Relaxed structures from a DFT study of Ru at the coincidence interface of Rh(111) with N-terminated WC-type TaN(0001)

They can include metastable forms and reference structures, such as a clean host or a free molecule. Learned potentials proposed many of the starting structures, and made any amorphous part.

A periodic cell (N52Rh95RuTa39), relaxed in r2SCAN with the first 42 atoms held:
187
Lattice="10.7495 0 0 -5.3747 9.3093 0 -5.3747 3.1031 22.7178" pbc="T T T"
Ta 5.364 3.093 19.242
Ta -2.479 3.802 19.221
Ta 3.282 5.258 19.212
Ta -4.564 5.951 19.209
Ta -1.654 6.655 19.212
Ta 1.223 7.398 19.221
Ta -6.622 8.13 19.209
Ta -3.706 8.823 19.209
Ta -0.821 9.541 19.242
Ta -8.687 10.27 19.242
Ta -5.771 10.991 19.212
Ta -2.888 11.704 19.221
Ta 0.41 4.532 19.253
N -2.947 5.473 20.343
N 2.905 6.968 20.343
N -4.964 7.635 20.312
N -4.101 10.463 20.343
N -0.821 3.292 20.441
N 2.099 4.085 20.441
N -5.826 4.811 20.35
N -0.047 6.218 20.441
N -2.087 8.3 20.35
N 0.832 9.041 20.45
N -6.979 9.793 20.35
N -1.27 11.221 20.45
N -9.081 11.952 20.45
Rh 0.444 7.637 22.11
Rh -7.671 12.317 22.11
Rh -2.291 12.259 22.11
Rh 1.814 5.198 22.228
Rh -6.22 5.251 22.236
Rh -3.533 5.37 22.234
Rh -0.868 5.414 22.228
Rh -7.641 7.527 22.234
Rh -2.272 7.739 22.236
Rh -9.038 9.901 22.182
Rh -6.401 9.914 22.236
Rh -3.719 10.006 22.234
Rh -0.965 10.03 22.182
Rh -10.265 12.283 22.182
Rh -5.089 12.293 22.228
Rh -4.964 7.635 22.28
Rh 0.445 1.427 1.691
Rh 3.117 1.444 1.674
Rh 5.785 1.429 1.697
Rh 8.493 1.415 1.685
Rh -0.921 3.742 1.705
Rh 7.132 3.731 1.675
Rh 1.759 3.773 1.705
Rh 4.442 3.781 1.685
Rh -2.296 6.053 1.691
Rh 0.392 6.078 1.704
Rh 3.08 6.113 1.691
Rh 5.769 6.072 1.657
Rh -3.604 8.402 1.657
Rh -0.956 8.398 1.685
Rh 1.73 8.419 1.674
Rh 4.439 8.429 1.657
Rh -0.938 0.647 3.866
Rh 1.756 0.647 3.873
Rh 4.443 0.659 3.863
Rh 7.123 0.652 3.863
Rh -2.284 2.975 3.877
Rh 0.412 2.973 3.886
Rh 3.104 2.977 3.877
Rh 5.789 2.976 3.863
Rh -3.627 5.309 3.874
Rh -0.941 5.309 3.886
Rh 1.759 5.313 3.885
Rh 4.449 5.306 3.866
Rh -4.964 7.635 3.856
Rh -2.279 7.642 3.866
Rh 0.41 7.643 3.877
Rh 3.102 7.639 3.873
Rh -0.936 2.207 6.064
Rh 1.763 2.203 6.073
Rh 4.442 2.199 6.091
Rh 7.122 2.206 6.092
Rh -2.286 4.524 6.073
Rh 0.409 4.532 6.065
Rh 3.096 4.53 6.064
Rh 5.774 4.522 6.068
Rh -3.623 6.851 6.052
Rh -0.932 6.859 6.064
Rh 1.75 6.869 6.071
Rh 4.434 6.865 6.051
Rh -4.957 9.19 6.051
Rh -2.265 9.184 6.068
Rh 0.413 9.191 6.091
Rh 3.093 9.2 6.067
Rh 0.37 1.431 8.241
Rh -2.257 6.117 8.241
Rh 3.115 6.05 8.24
Rh 4.446 8.399 8.25
Rh 3.084 1.411 8.281
Rh 5.784 1.429 8.27
Rh 8.444 1.443 8.277
Rh 1.745 3.716 8.257
Rh 4.442 3.726 8.277
Rh -0.966 3.783 8.258
Rh 7.118 3.778 8.281
Rh 0.448 6.098 8.257
Rh 5.792 6.096 8.251
Rh -3.636 8.412 8.251
Rh -0.909 8.429 8.277
Rh 1.775 8.41 8.28
Ru -4.966 7.636 10.342
Rh 0.284 2.981 10.411
Rh 1.814 5.201 10.408
Rh 4.507 5.269 10.425
Rh -3.576 5.399 10.433
Rh -0.873 5.416 10.41
Rh 3.153 7.55 10.434
Rh -2.279 7.715 10.425
Rh -6.378 9.923 10.424
Rh -3.725 9.956 10.433
Rh 5.821 2.982 10.487
Rh 1.735 9.927 10.488
Rh -0.956 9.995 10.488
Rh 3.017 2.917 10.553
Rh -2.297 3.079 10.553
Rh 0.504 7.599 10.552
N 4.121 1.915 12.196
N 7.039 2.626 12.195
N -0.828 3.278 12.218
N 2.115 4.086 12.218
N -0.056 6.231 12.218
N 0.821 9.053 12.195
N 4.936 4.819 12.303
N -2.947 5.477 12.314
N 2.907 6.966 12.314
N -4.964 7.635 12.32
N -2.102 8.307 12.304
N -6.978 9.779 12.304
N -4.104 10.461 12.315
Ta 2.491 2.398 13.431
Ta 5.369 3.096 13.413
Ta -2.478 3.798 13.431
Ta 0.41 4.532 13.391
Ta 3.281 5.259 13.443
Ta -4.564 5.95 13.449
Ta -1.654 6.655 13.443
Ta 1.218 7.401 13.431
Ta -6.624 8.131 13.449
Ta -3.706 8.825 13.45
Ta -0.825 9.543 13.414
Ta 2.063 10.265 13.414
Ta -5.77 10.992 13.443
N -3.724 2.614 14.903
N -0.82 3.338 14.912
N 2.059 4.064 14.913
N 4.954 4.762 14.927
N -2.898 5.465 14.932
N -0.009 6.195 14.913
N 2.872 6.931 14.932
N -4.965 7.635 14.936
N -2.061 8.353 14.927
N 0.816 9.072 14.903
N -7.037 9.791 14.927
N -4.119 10.51 14.932
N -1.236 11.22 14.903
Ta 2.483 2.389 16.327
Ta 5.372 3.097 16.328
Ta -2.482 3.809 16.327
Ta 0.41 4.532 16.325
Ta 3.298 5.252 16.328
Ta -4.553 5.957 16.328
Ta -1.656 6.673 16.327
Ta 1.23 7.399 16.327
Ta -6.623 8.118 16.328
Ta -3.717 8.83 16.328
Ta -0.828 9.547 16.328
Ta 2.061 10.262 16.328
Ta -5.785 10.981 16.328
N -0.82 3.338 17.74
N 2.059 4.064 17.74
N 4.951 4.763 17.729
N -2.9 5.466 17.722
N -0.008 6.194 17.74
N 2.874 6.931 17.722
N -4.964 7.635 17.715
N -2.06 8.348 17.729
N -7.034 9.793 17.729
N -4.118 10.508 17.722
N -3.724 2.615 17.751
N 0.817 9.071 17.751
N -1.237 11.22 17.751

A periodic cell (N52Rh95RuTa39), relaxed in r2SCAN with the first 42 atoms held:
187
Lattice="10.7495 0 0 -5.3747 9.3093 0 -5.3747 3.1031 22.7178" pbc="T T T"
Ta 5.364 3.093 19.242
Ta -2.479 3.802 19.221
Ta 3.282 5.258 19.212
Ta -4.564 5.951 19.209
Ta -1.654 6.655 19.212
Ta 1.223 7.398 19.221
Ta -6.622 8.13 19.209
Ta -3.706 8.823 19.209
Ta -0.821 9.541 19.242
Ta -8.687 10.27 19.242
Ta -5.771 10.991 19.212
Ta -2.888 11.704 19.221
Ta 0.41 4.532 19.253
N -2.947 5.473 20.343
N 2.905 6.968 20.343
N -4.964 7.635 20.312
N -4.101 10.463 20.343
N -0.821 3.292 20.441
N 2.099 4.085 20.441
N -5.826 4.811 20.35
N -0.047 6.218 20.441
N -2.087 8.3 20.35
N 0.832 9.041 20.45
N -6.979 9.793 20.35
N -1.27 11.221 20.45
N -9.081 11.952 20.45
Rh 0.444 7.637 22.11
Rh -7.671 12.317 22.11
Rh -2.291 12.259 22.11
Rh 1.814 5.198 22.228
Rh -6.22 5.251 22.236
Rh -3.533 5.37 22.234
Rh -0.868 5.414 22.228
Rh -7.641 7.527 22.234
Rh -2.272 7.739 22.236
Rh -9.038 9.901 22.182
Rh -6.401 9.914 22.236
Rh -3.719 10.006 22.234
Rh -0.965 10.03 22.182
Rh -10.265 12.283 22.182
Rh -5.089 12.293 22.228
Rh -4.964 7.635 22.28
Rh 0.444 1.425 1.692
Rh 3.118 1.442 1.674
Rh 5.785 1.428 1.695
Rh 8.491 1.414 1.685
Rh -0.92 3.743 1.703
Rh 7.13 3.729 1.675
Rh 1.758 3.773 1.702
Rh 4.443 3.779 1.686
Rh -2.297 6.053 1.692
Rh 0.392 6.076 1.702
Rh 3.082 6.113 1.692
Rh 5.769 6.071 1.656
Rh -3.604 8.402 1.656
Rh -0.955 8.399 1.686
Rh 1.73 8.42 1.675
Rh 4.439 8.428 1.657
Rh -0.94 0.647 3.865
Rh 1.756 0.648 3.872
Rh 4.443 0.658 3.871
Rh 7.122 0.651 3.871
Rh -2.282 2.976 3.869
Rh 0.412 2.973 3.885
Rh 3.101 2.977 3.87
Rh 5.788 2.975 3.871
Rh -3.627 5.306 3.873
Rh -0.94 5.308 3.885
Rh 1.758 5.311 3.885
Rh 4.448 5.304 3.865
Rh -4.964 7.634 3.856
Rh -2.278 7.641 3.866
Rh 0.41 7.639 3.869
Rh 3.1 7.638 3.872
Rh -0.939 2.206 6.065
Rh 1.763 2.203 6.072
Rh 4.449 2.194 6.103
Rh 7.115 2.2 6.103
Rh -2.286 4.521 6.073
Rh 0.408 4.53 6.065
Rh 3.096 4.526 6.065
Rh 5.774 4.527 6.067
Rh -3.623 6.849 6.054
Rh -0.931 6.86 6.065
Rh 1.748 6.869 6.071
Rh 4.433 6.864 6.053
Rh -4.958 9.19 6.053
Rh -2.272 9.179 6.067
Rh 0.412 9.198 6.102
Rh 3.098 9.195 6.066
Rh 0.37 1.421 8.242
Rh -2.265 6.119 8.242
Rh 3.121 6.054 8.241
Rh 5.788 6.08 8.235
Rh -3.622 8.415 8.235
Rh 4.435 8.407 8.234
Rh 3.098 1.413 8.281
Ru 5.784 1.428 8.273
Rh 8.424 1.443 8.28
Rh 1.746 3.713 8.254
Rh 4.449 3.707 8.28
Rh -0.968 3.781 8.254
Rh 7.112 3.761 8.281
Rh 0.448 6.098 8.253
Rh -0.898 8.443 8.281
Rh 1.765 8.42 8.28
Rh 0.285 2.978 10.403
Rh 1.813 5.199 10.401
Rh 4.497 5.252 10.418
Rh -3.57 5.386 10.427
Rh -0.875 5.413 10.403
Rh 3.138 7.548 10.427
Rh -4.967 7.634 10.38
Rh -2.262 7.713 10.417
Rh -6.387 9.936 10.417
Rh -3.719 9.967 10.428
Rh 5.825 2.977 10.472
Rh 1.729 9.925 10.473
Rh -0.954 9.998 10.472
Rh 3.01 2.917 10.558
Rh -2.291 3.084 10.559
Rh 0.505 7.588 10.556
N 4.121 1.914 12.195
N 7.037 2.626 12.196
N -0.827 3.278 12.218
N 2.115 4.088 12.218
N -0.057 6.23 12.217
N 0.821 9.055 12.195
N 4.934 4.816 12.301
N -2.951 5.479 12.313
N 2.911 6.968 12.313
N -4.964 7.635 12.348
N -2.098 8.307 12.301
N -6.98 9.782 12.302
N -4.105 10.457 12.313
Ta 2.491 2.398 13.431
Ta 5.366 3.096 13.414
Ta -2.479 3.798 13.43
Ta 0.41 4.532 13.391
Ta 3.281 5.259 13.442
Ta -1.654 6.655 13.442
Ta 1.219 7.401 13.43
Ta -0.824 9.542 13.414
Ta 2.063 10.267 13.414
Ta -5.77 10.992 13.443
Ta -4.565 5.948 13.45
Ta -6.625 8.133 13.451
Ta -3.703 8.825 13.45
N -3.724 2.614 14.903
N -0.82 3.339 14.912
N 2.059 4.063 14.912
N 4.953 4.761 14.928
N -2.898 5.465 14.932
N -0.008 6.195 14.912
N 2.872 6.931 14.933
N -4.965 7.635 14.942
N -2.06 8.351 14.928
N 0.816 9.072 14.903
N -7.037 9.793 14.928
N -4.118 10.51 14.933
N -1.237 11.22 14.903
Ta 2.483 2.388 16.327
Ta 5.372 3.097 16.328
Ta -2.482 3.809 16.327
Ta 0.41 4.532 16.325
Ta 3.297 5.251 16.327
Ta -4.553 5.957 16.329
Ta -1.656 6.672 16.327
Ta 1.23 7.399 16.327
Ta -6.623 8.118 16.329
Ta -3.717 8.83 16.329
Ta -0.828 9.546 16.328
Ta 2.061 10.262 16.328
Ta -5.785 10.982 16.328
N -0.82 3.338 17.74
N 2.059 4.064 17.74
N 4.951 4.763 17.729
N -2.9 5.466 17.722
N -0.008 6.194 17.741
N 2.874 6.931 17.722
N -4.964 7.635 17.716
N -2.06 8.348 17.729
N -7.034 9.793 17.729
N -4.118 10.508 17.722
N -3.724 2.615 17.751
N 0.817 9.07 17.751
N -1.237 11.22 17.751

A periodic cell (N52Rh95RuTa39), relaxed in r2SCAN with the first 42 atoms held:
187
Lattice="10.7495 0 0 -5.3747 9.3093 0 -5.3747 3.1031 22.7178" pbc="T T T"
Ta 5.364 3.093 19.242
Ta -2.479 3.802 19.221
Ta 3.282 5.258 19.212
Ta -4.564 5.951 19.209
Ta -1.654 6.655 19.212
Ta 1.223 7.398 19.221
Ta -6.622 8.13 19.209
Ta -3.706 8.823 19.209
Ta -0.821 9.541 19.242
Ta -8.687 10.27 19.242
Ta -5.771 10.991 19.212
Ta -2.888 11.704 19.221
Ta 0.41 4.532 19.253
N -2.947 5.473 20.343
N 2.905 6.968 20.343
N -4.964 7.635 20.312
N -4.101 10.463 20.343
N -0.821 3.292 20.441
N 2.099 4.085 20.441
N -5.826 4.811 20.35
N -0.047 6.218 20.441
N -2.087 8.3 20.35
N 0.832 9.041 20.45
N -6.979 9.793 20.35
N -1.27 11.221 20.45
N -9.081 11.952 20.45
Rh 0.444 7.637 22.11
Rh -7.671 12.317 22.11
Rh -2.291 12.259 22.11
Rh 1.814 5.198 22.228
Rh -6.22 5.251 22.236
Rh -3.533 5.37 22.234
Rh -0.868 5.414 22.228
Rh -7.641 7.527 22.234
Rh -2.272 7.739 22.236
Rh -9.038 9.901 22.182
Rh -6.401 9.914 22.236
Rh -3.719 10.006 22.234
Rh -0.965 10.03 22.182
Rh -10.265 12.283 22.182
Rh -5.089 12.293 22.228
Rh -4.964 7.635 22.28
Rh 0.443 1.426 1.693
Rh 3.117 1.441 1.674
Rh 5.784 1.427 1.693
Rh 8.49 1.413 1.685
Rh -0.923 3.741 1.705
Rh 7.129 3.729 1.675
Rh 1.758 3.771 1.704
Rh 4.441 3.778 1.686
Rh -2.297 6.052 1.691
Rh 0.391 6.077 1.704
Rh 3.08 6.111 1.69
Rh 5.768 6.07 1.656
Rh -3.604 8.401 1.655
Rh -0.956 8.398 1.686
Rh 1.729 8.419 1.675
Rh 4.437 8.427 1.656
Rh -0.94 0.643 3.863
Rh 1.753 0.644 3.87
Rh 7.121 0.648 3.868
Rh 4.439 0.654 3.869
Rh -2.286 2.972 3.878
Rh 0.41 2.97 3.885
Rh 3.102 2.973 3.877
Rh 5.786 2.974 3.868
Rh -3.629 5.306 3.872
Rh -0.944 5.307 3.884
Rh 1.757 5.31 3.882
Rh 4.448 5.303 3.864
Rh -4.966 7.632 3.855
Rh -2.282 7.64 3.866
Rh 0.408 7.64 3.877
Rh 3.101 7.636 3.87
Rh -0.937 2.202 6.065
Rh 1.761 2.198 6.073
Rh 4.438 2.195 6.09
Rh 7.12 2.2 6.089
Rh -2.287 4.519 6.07
Rh 0.407 4.524 6.056
Rh 3.09 4.526 6.061
Rh 5.771 4.521 6.071
Rh -3.626 6.848 6.053
Rh -0.934 6.854 6.064
Rh 1.746 6.864 6.067
Rh 4.431 6.862 6.051
Rh -4.96 9.184 6.055
Rh -2.271 9.177 6.073
Rh 0.409 9.185 6.091
Rh 3.094 9.195 6.066
Rh 0.367 1.418 8.245
Rh 3.12 6.047 8.236
Rh -2.272 6.115 8.237
Rh 5.785 6.081 8.238
Rh -3.625 8.412 8.241
Rh 4.431 8.403 8.238
Rh 3.082 1.407 8.285
Rh 5.777 1.426 8.262
Rh 8.437 1.438 8.277
Rh 1.739 3.712 8.255
Rh 4.436 3.719 8.279
Rh -0.97 3.778 8.252
Rh 7.115 3.77 8.281
Rh 0.449 6.094 8.251
Rh -0.896 8.415 8.302
Rh 1.764 8.392 8.287
Rh 0.277 2.981 10.408
Rh 1.795 5.221 10.395
Rh 4.489 5.253 10.422
Rh -3.573 5.381 10.429
Rh -0.876 5.416 10.375
Rh 3.117 7.545 10.424
Rh -4.971 7.631 10.387
Rh -2.259 7.703 10.43
Rh -6.389 9.934 10.422
Rh -3.722 9.966 10.431
Rh 5.817 2.975 10.484
Rh 1.726 9.901 10.466
Rh -0.956 9.981 10.493
Rh 3.006 2.918 10.558
Rh -2.306 3.071 10.555
Ru 0.49 7.599 10.589
N 4.119 1.915 12.196
N 7.044 2.622 12.192
N -0.821 3.286 12.216
N 2.116 4.092 12.211
N -0.034 6.277 12.201
N 0.812 9.019 12.184
N 4.938 4.817 12.3
N -2.948 5.486 12.312
N 2.915 6.971 12.321
N -2.104 8.311 12.304
N -6.976 9.779 12.303
N -4.107 10.458 12.315
N -4.963 7.637 12.35
Ta 2.487 2.403 13.428
Ta 5.37 3.093 13.411
Ta -2.475 3.801 13.427
Ta 0.409 4.538 13.388
Ta 3.284 5.258 13.441
Ta -1.652 6.657 13.442
Ta 1.228 7.4 13.446
Ta -0.827 9.546 13.417
Ta 2.06 10.265 13.412
Ta -5.772 10.997 13.442
Ta -4.563 5.949 13.451
Ta -6.623 8.134 13.454
Ta -3.705 8.828 13.454
N -3.723 2.614 14.9
N -0.82 3.342 14.91
N 2.058 4.065 14.909
N 4.953 4.761 14.927
N -2.897 5.467 14.932
N -0.008 6.195 14.912
N 2.874 6.931 14.938
N -4.964 7.637 14.944
N -2.059 8.353 14.927
N 0.816 9.075 14.904
N -7.038 9.796 14.927
N -4.119 10.513 14.933
N -1.237 11.222 14.902
Ta 2.483 2.39 16.326
Ta 5.372 3.098 16.327
Ta -2.482 3.81 16.326
Ta 0.411 4.533 16.324
Ta 3.298 5.252 16.328
Ta -4.553 5.958 16.329
Ta -1.656 6.673 16.327
Ta 1.231 7.4 16.331
Ta -6.622 8.12 16.33
Ta -3.716 8.831 16.33
Ta -0.827 9.548 16.328
Ta 2.062 10.264 16.327
Ta -5.785 10.983 16.327
N -0.819 3.339 17.74
N 2.059 4.064 17.74
N 4.951 4.763 17.729
N -2.899 5.466 17.722
N -0.008 6.194 17.741
N 2.875 6.932 17.723
N -4.964 7.635 17.716
N -2.059 8.349 17.729
N -7.034 9.794 17.729
N -4.118 10.509 17.722
N -3.724 2.615 17.751
N 0.817 9.072 17.752
N -1.237 11.221 17.751

A periodic cell (N52Rh95RuTa39), relaxed in r2SCAN with the first 42 atoms held:
187
Lattice="10.7495 0 0 -5.3747 9.3093 0 -5.3747 3.1031 22.7178" pbc="T T T"
Ta 5.364 3.093 19.242
Ta -2.479 3.802 19.221
Ta 3.282 5.258 19.212
Ta -4.564 5.951 19.209
Ta -1.654 6.655 19.212
Ta 1.223 7.398 19.221
Ta -6.622 8.13 19.209
Ta -3.706 8.823 19.209
Ta -0.821 9.541 19.242
Ta -8.687 10.27 19.242
Ta -5.771 10.991 19.212
Ta -2.888 11.704 19.221
Ta 0.41 4.532 19.253
N -2.947 5.473 20.343
N 2.905 6.968 20.343
N -4.964 7.635 20.312
N -4.101 10.463 20.343
N -0.821 3.292 20.441
N 2.099 4.085 20.441
N -5.826 4.811 20.35
N -0.047 6.218 20.441
N -2.087 8.3 20.35
N 0.832 9.041 20.45
N -6.979 9.793 20.35
N -1.27 11.221 20.45
N -9.081 11.952 20.45
Rh 0.444 7.637 22.11
Rh -7.671 12.317 22.11
Rh -2.291 12.259 22.11
Rh 1.814 5.198 22.228
Rh -6.22 5.251 22.236
Rh -3.533 5.37 22.234
Rh -0.868 5.414 22.228
Rh -7.641 7.527 22.234
Rh -2.272 7.739 22.236
Rh -9.038 9.901 22.182
Rh -6.401 9.914 22.236
Rh -3.719 10.006 22.234
Rh -0.965 10.03 22.182
Rh -10.265 12.283 22.182
Rh -5.089 12.293 22.228
Rh -4.964 7.635 22.28
Rh 0.446 1.422 1.691
Rh 3.119 1.439 1.676
Rh 5.785 1.424 1.694
Rh 8.493 1.409 1.685
Rh -0.922 3.738 1.702
Rh 7.133 3.726 1.674
Rh 1.761 3.769 1.705
Rh 4.443 3.775 1.686
Rh -2.294 6.047 1.688
Rh 0.394 6.075 1.706
Rh 3.082 6.109 1.692
Rh 5.77 6.067 1.657
Rh -3.602 8.398 1.657
Rh -0.953 8.396 1.686
Rh 1.731 8.416 1.676
Rh 4.44 8.424 1.657
Rh -0.935 0.64 3.865
Rh 1.759 0.639 3.875
Rh 7.125 0.645 3.868
Rh 4.443 0.65 3.871
Rh -2.282 2.968 3.877
Rh 0.411 2.967 3.879
Rh 3.106 2.968 3.879
Rh 5.792 2.971 3.862
Rh -3.624 5.3 3.871
Rh -0.939 5.3 3.886
Rh 1.76 5.304 3.886
Rh 4.452 5.298 3.866
Rh -4.96 7.627 3.858
Rh -2.277 7.63 3.858
Rh 0.411 7.635 3.878
Rh 3.105 7.631 3.872
Rh -0.93 2.196 6.065
Rh 1.773 2.189 6.08
Rh 4.437 2.185 6.1
Rh 7.123 2.195 6.091
Rh -2.281 4.512 6.073
Rh 0.414 4.519 6.067
Rh 3.097 4.524 6.062
Rh 5.776 4.513 6.073
Rh -3.619 6.842 6.054
Rh -0.929 6.849 6.064
Rh 1.751 6.857 6.073
Rh 4.44 6.854 6.053
Rh -4.956 9.176 6.052
Rh -2.264 9.18 6.084
Rh 0.418 9.178 6.087
Rh 3.099 9.19 6.072
Rh 0.392 1.408 8.242
Rh 3.125 6.041 8.243
Rh -2.259 6.107 8.241
Rh 5.793 6.073 8.235
Rh -3.608 8.418 8.242
Rh 4.441 8.396 8.235
Ru 3.087 1.399 8.283
Rh 5.77 1.415 8.266
Rh 8.445 1.432 8.275
Rh 1.757 3.689 8.26
Rh 4.435 3.7 8.278
Rh -0.957 3.769 8.255
Rh 7.119 3.761 8.279
Rh 0.457 6.081 8.257
Rh -0.911 8.424 8.275
Rh 1.773 8.397 8.279
Rh 0.285 2.965 10.414
Rh 1.83 5.168 10.422
Rh 4.504 5.247 10.417
Rh -3.564 5.372 10.422
Rh -0.862 5.395 10.402
Rh 3.138 7.538 10.426
Rh -4.963 7.623 10.381
Rh -2.255 7.688 10.43
Rh -6.382 9.926 10.417
Rh -3.712 9.949 10.424
Rh 3.048 2.889 10.505
Rh 5.831 2.971 10.499
Rh -2.292 3.067 10.542
Rh 0.506 7.579 10.546
Rh 1.734 9.91 10.488
Rh -0.953 9.979 10.466
N 4.118 1.918 12.19
N 7.036 2.631 12.198
N -0.828 3.284 12.22
N 2.095 4.105 12.23
N -0.057 6.235 12.217
N 0.818 9.059 12.197
N 4.932 4.828 12.304
N -2.955 5.48 12.312
N 2.906 6.973 12.314
N -4.966 7.638 12.348
N -2.099 8.317 12.3
N -6.977 9.783 12.301
N -4.099 10.469 12.307
Ta 2.489 2.408 13.426
Ta 5.364 3.1 13.412
Ta -2.481 3.802 13.43
Ta 0.404 4.538 13.398
Ta 3.278 5.263 13.441
Ta -1.657 6.662 13.439
Ta 1.216 7.408 13.431
Ta -3.707 8.831 13.448
Ta -0.825 9.549 13.414
Ta 2.062 10.27 13.413
Ta -5.77 10.996 13.441
Ta -4.564 5.954 13.454
Ta -6.628 8.136 13.452
N -3.726 2.617 14.903
N -0.823 3.341 14.913
N 2.057 4.067 14.915
N 4.951 4.764 14.928
N -2.899 5.469 14.933
N -0.011 6.2 14.912
N 2.87 6.934 14.933
N -4.966 7.639 14.942
N -2.062 8.356 14.926
N 0.815 9.076 14.904
N -7.038 9.796 14.927
N -4.12 10.515 14.93
N -1.238 11.225 14.901
Ta 2.482 2.391 16.326
Ta 5.371 3.1 16.327
Ta -2.484 3.812 16.327
Ta 0.409 4.535 16.327
Ta 3.296 5.254 16.328
Ta -4.554 5.96 16.329
Ta -1.658 6.676 16.327
Ta 1.229 7.401 16.327
Ta -6.624 8.121 16.329
Ta -3.718 8.833 16.328
Ta -0.829 9.549 16.327
Ta 2.06 10.265 16.328
Ta -5.786 10.984 16.327
N -0.82 3.34 17.741
N 2.059 4.065 17.74
N 4.95 4.765 17.729
N -2.9 5.467 17.722
N -0.009 6.196 17.741
N 2.874 6.933 17.722
N -4.965 7.637 17.716
N -2.06 8.35 17.729
N -7.035 9.795 17.729
N -4.118 10.51 17.722
N -3.725 2.616 17.751
N 0.816 9.072 17.751
N -1.238 11.221 17.751
